DFT results

## the aqueous equilibrium [MoO2(OH)2(H2O)] + C3H4O4 ⇌ [MoO2(C3H3O4)(OH)(H2O)] + H2O, ligand, in any protonation state: malonate
LC-ωPBE-D3(BJ)/SMD//B3LYP-D4 with no outer waters results
remark: not checked against measurements, and ωB97M-V/SMD's mean absolute error on binding constants is 8.1 log units
log K at 25 °C: 0.0